Computed values

At the PBEsol ΔSCF on r2SCAN geometries level, the Sr_Zr-C_O associate in baddeleyite (zirconium(IV) oxide) (charge 0, on the O site with 3 Zr at 2.05 to 2.16 Å, atom: Sr with 6 O at 2.29 to 2.56 Å and 1 C at 2.76 Å, part of the defect) (remark: such values missed their lab check, which had only other elements) shows a Sr 3d binding energy minus that of strontium substituting for zirconium in charge state -2 of 1.04 eV. According to r2SCAN ΔSCF, the Cu_i-Sr_Hf associate in monoclinic hafnium(IV) oxide (charge +1, atom: Sr with 7 O at 2.27 to 2.49 Å, part of the defect) (remark: such values missed their lab check, which had only other elements) has a Sr 3d binding energy minus that of strontium substituting for hafnium in charge state -2 of 0.77 eV, an initial-state term of ΔEB(Sr 3d) (reference: Sr on the Hf site, defect charge -2) of 0.76 eV and a final-state relaxation contribution to the Sr 3d BE shift (reference: Sr on the Hf sublattice at charge -2) of 0.01 eV.